DFT results

BaCoF6 (space group R-3m) by r²SCAN => max. atomic spin moment ms 3.474 μB
LiFeN (space group Pmn2_1), (100) face, 4.3 Å thin film by N12 => max. atomic spin moment ms 2.012 μB
Ruddlesden-Popper Sr3Fe2O6 (space group I4/mmm), (101) face, 7.5 Å thin film by HSE06 (remark: not the ground state) => max. atomic spin moment ms 3.986 μB
Sc2MnTeO8 (space group Cmmm) by LDA => max. atomic spin moment ms 2.675 μB